orthorhombic cadmium beryllium selenide (CdBeSe2) (space group Pmn2_1, No. 31) | r2SCAN meta-GGA (remark: signs depend on the cell's orientation) | piezo coefficient d15 0.4 pC/N | piezo coefficient d24 3.3 pC/N | piezo coefficient d31 0.2 pC/N | piezo coefficient d32 0.6 pC/N | piezo coefficient d33 -1.7 pC/N
tetragonal magnesium zinc molybdenum nitride (Mg2ZnMoN4) (space group I-42m, No. 121) | r2SCAN meta-GGA (remark: signs depend on the cell's orientation) | piezo coefficient d14 -4.8 pC/N | piezo coefficient d36 -3.9 pC/N
monoclinic ZnTiSiO5 (space group Cc, No. 9) | r2SCAN meta-GGA (remark: signs depend on the cell's orientation) | piezo coefficient d31 -2.5 pC/N | piezo coefficient d32 2.2 pC/N | piezo coefficient d33 -9.2 pC/N | piezo coefficient d35 11.4 pC/N
Sr2MgBi2 (space group Cmc21) | r2SCAN+rVV10 and r2SCAN (remark: signs depend on the cell's orientation) | piezo coefficient d15 -1.0 pC/N | piezo coefficient d24 -12.1 pC/N | piezo coefficient d31 -4.0 pC/N | piezo coefficient d32 -20.1 pC/N | piezo coefficient d33 36.3 pC/N
orthorhombic La2Ti2O7 (space group Cmc2_1, No. 36) | r2SCAN meta-GGA (remark: signs depend on the cell's orientation) | piezo coefficient d15 -12.6 pC/N | piezo coefficient d24 13.1 pC/N | piezo coefficient d31 20.5 pC/N | piezo coefficient d32 -1.4 pC/N | piezo coefficient d33 -43.5 pC/N
orthorhombic iridium fluoride (IrF4) (space group Fdd2, No. 43) | r2SCAN and HSE06 (remark: signs depend on the cell's orientation) | piezo coefficient d15 -0.3 pC/N | piezo coefficient d24 4.1 pC/N | piezo coefficient d31 -0.7 pC/N | piezo coefficient d32 -0.2 pC/N | piezo coefficient d33 10.4 pC/N
β-Li3AsO4 | r2SCAN meta-GGA (remark: signs depend on the cell's orientation) | piezo coefficient d15 5.1 pC/N | piezo coefficient d24 6.0 pC/N | piezo coefficient d31 3.7 pC/N | piezo coefficient d32 3.3 pC/N | piezo coefficient d33 -7.6 pC/N
triclinic Mg2MnSbO6 (space group P1, No. 1) | r2SCAN+U and HSE06 (remark: signs depend on the cell's orientation) | piezo coefficient d21 0.4 pC/N | piezo coefficient d22 -0.9 pC/N | piezo coefficient d23 -0.4 pC/N | piezo coefficient d24 0.4 pC/N | piezo coefficient d25 -0.9 pC/N | piezo coefficient d26 1.2 pC/N
CuBe2GaS4 (space group I-42m) | r2SCAN meta-GGA (remark: signs depend on the cell's orientation) | piezo coefficient d14 -2.0 pC/N | piezo coefficient d36 -0.7 pC/N
tetragonal Ga2SiSe (space group I-42d, No. 122) | r2SCAN meta-GGA (remark: signs depend on the cell's orientation) | piezo coefficient d14 8.5 pC/N | piezo coefficient d36 7.8 pC/N
triclinic MgV2O2F6 (space group P1, No. 1) | r2SCAN+U and HSE06 (remark: signs depend on the cell's orientation) | piezo coefficient d11 -3.9 pC/N | piezo coefficient d12 -2.4 pC/N | piezo coefficient d13 1.2 pC/N | piezo coefficient d14 -8.2 pC/N | piezo coefficient d15 2.7 pC/N | piezo coefficient d16 -2.3 pC/N
triclinic barium titanium oxide (Ba4Ti11O26) (space group P1, No. 1) | r2SCAN meta-GGA (remark: signs depend on the cell's orientation) | piezo coefficient d21 -4.3 pC/N | piezo coefficient d22 3.3 pC/N | piezo coefficient d23 -0.1 pC/N | piezo coefficient d24 -7.0 pC/N | piezo coefficient d25 -0.3 pC/N | piezo coefficient d26 -0.2 pC/N
orthorhombic zinc phosphide (ZnP2) (space group Pna2_1, No. 33) | r2SCAN meta-GGA (remark: signs depend on the cell's orientation) | piezo coefficient d15 0.4 pC/N | piezo coefficient d24 -0.3 pC/N | piezo coefficient d31 -0.5 pC/N | piezo coefficient d32 -0.3 pC/N | piezo coefficient d33 0.3 pC/N
tetragonal hafnium platinum gallium antimonide (Hf2Pt2GaSb) (space group I-42d, No. 122) | r2SCAN meta-GGA (remark: signs depend on the cell's orientation) | piezo coefficient d14 -3.0 pC/N | piezo coefficient d36 -2.6 pC/N
monoclinic zinc molybdenum oxide (ZnMo2O7) (space group P2_1, No. 4) | r2SCAN meta-GGA (remark: signs depend on the cell's orientation) | piezo coefficient d34 1.1 pC/N | piezo coefficient d36 3.6 pC/N
NaSbP2S6 (space group P21) | r2SCAN meta-GGA (remark: signs depend on the cell's orientation) | piezo coefficient d14 13.1 pC/N | piezo coefficient d16 -20.5 pC/N | piezo coefficient d21 0.9 pC/N | piezo coefficient d22 -23.6 pC/N | piezo coefficient d23 -0.6 pC/N | piezo coefficient d25 8.4 pC/N
trigonal Cd5TeSe4 (space group P3m1, No. 156) | r2SCAN+rVV10 and r2SCAN (remark: signs depend on the cell's orientation) | piezo coefficient d15 11.1 pC/N | piezo coefficient d22 -1.2 pC/N | piezo coefficient d31 3.8 pC/N | piezo coefficient d33 -7.4 pC/N
SbO2 (space group Pna21) | r2SCAN meta-GGA (remark: signs depend on the cell's orientation) | piezo coefficient d15 -8.8 pC/N | piezo coefficient d24 3.7 pC/N | piezo coefficient d31 -0.2 pC/N | piezo coefficient d32 1.6 pC/N | piezo coefficient d33 0.5 pC/N
cubic barium strontium gold antimonide (BaSrAuSb) (space group F-43m, No. 216) | r2SCAN+rVV10 and r2SCAN (remark: signs depend on the cell's orientation) | piezo coefficient d14 5.4 pC/N
tetragonal SiSe2 (space group I-42d, No. 122) | r2SCAN+rVV10 and r2SCAN (remark: signs depend on the cell's orientation) | piezo coefficient d14 -0.3 pC/N | piezo coefficient d36 8.0 pC/N
Al2Sn2S5 (space group Pna21) | r2SCAN meta-GGA (remark: signs depend on the cell's orientation) | piezo coefficient d15 10.6 pC/N | piezo coefficient d24 -0.8 pC/N | piezo coefficient d31 8.6 pC/N | piezo coefficient d32 5.1 pC/N | piezo coefficient d33 -19.9 pC/N
monoclinic Ga3AsS3 (space group Cm, No. 8) | r2SCAN meta-GGA (remark: signs depend on the cell's orientation) | piezo coefficient d11 0.5 pC/N | piezo coefficient d12 1.0 pC/N | piezo coefficient d13 0.1 pC/N | piezo coefficient d15 3.6 pC/N | piezo coefficient d24 6.8 pC/N | piezo coefficient d26 8.6 pC/N
tetragonal Ag2MgSiS4 (space group I-4, No. 82) | r2SCAN meta-GGA (remark: signs depend on the cell's orientation) | piezo coefficient d14 20.2 pC/N | piezo coefficient d15 -4.1 pC/N | piezo coefficient d31 -2.9 pC/N | piezo coefficient d36 7.6 pC/N
ZnSc2GeO6 (space group R3) | r2SCAN meta-GGA (remark: signs depend on the cell's orientation) | piezo coefficient d11 -2.0 pC/N | piezo coefficient d14 3.8 pC/N | piezo coefficient d15 -8.9 pC/N | piezo coefficient d22 -1.8 pC/N | piezo coefficient d31 -2.0 pC/N | piezo coefficient d33 -12.9 pC/N
Ca4HoO(BO3)3 (space group Cm) | r2SCAN meta-GGA (remark: signs depend on the cell's orientation) | piezo coefficient d11 1.4 pC/N | piezo coefficient d12 3.3 pC/N | piezo coefficient d13 -3.4 pC/N | piezo coefficient d15 4.8 pC/N | piezo coefficient d24 7.0 pC/N | piezo coefficient d26 9.9 pC/N
Al17O21N3 (space group P1) | r2SCAN meta-GGA (remark: signs depend on the cell's orientation) | piezo coefficient d21 0.3 pC/N | piezo coefficient d22 -0.6 pC/N | piezo coefficient d23 0.3 pC/N | piezo coefficient d24 0.1 pC/N | piezo coefficient d25 0.0 pC/N | piezo coefficient d26 0.1 pC/N
monoclinic CuNiP2O7 (space group C2, No. 5) | r2SCAN+U and HSE06 (remark: signs depend on the cell's orientation) | piezo coefficient d34 -19.5 pC/N | piezo coefficient d36 2.0 pC/N
wurtzite CdS (space group P6_3mc, No. 186) | r2SCAN+rVV10 and r2SCAN (remark: signs depend on the cell's orientation) | piezo coefficient d15 -15.8 pC/N | piezo coefficient d31 -5.8 pC/N | piezo coefficient d33 11.3 pC/N [measured: piezoelectric coefficient d15 = -14 pC/N (hexagonal 6mm, single crystal), piezoelectric coefficient d31 = -5 pC/N (hexagonal 6mm, single crystal), piezoelectric coefficient d33 = 10.3 pC/N (hexagonal 6mm, single crystal)]
orthorhombic cadmium zinc sulfide (CdZnS2) (space group Pna2_1, No. 33) | r2SCAN meta-GGA (remark: signs depend on the cell's orientation) | piezo coefficient d15 8.6 pC/N | piezo coefficient d24 7.7 pC/N | piezo coefficient d31 2.7 pC/N | piezo coefficient d32 3.1 pC/N | piezo coefficient d33 -5.2 pC/N
monoclinic Bi3(Se2O5)(SeO3)3F (space group P2_1, No. 4) | r2SCAN meta-GGA (remark: signs depend on the cell's orientation) | piezo coefficient d14 -1.1 pC/N | piezo coefficient d16 3.6 pC/N | piezo coefficient d21 2.1 pC/N | piezo coefficient d22 2.1 pC/N | piezo coefficient d23 -4.2 pC/N | piezo coefficient d25 9.4 pC/N
In3AlN4 (space group Cm) | r2SCAN meta-GGA (remark: signs depend on the cell's orientation) | piezo coefficient d31 3.9 pC/N | piezo coefficient d32 0.3 pC/N | piezo coefficient d33 -4.1 pC/N | piezo coefficient d35 1.8 pC/N
CaScAlSiO6 (space group C2) | r2SCAN meta-GGA (remark: signs depend on the cell's orientation) | piezo coefficient d14 -2.4 pC/N | piezo coefficient d16 1.5 pC/N | piezo coefficient d21 0.0 pC/N | piezo coefficient d22 -0.2 pC/N | piezo coefficient d23 0.7 pC/N | piezo coefficient d25 -1.9 pC/N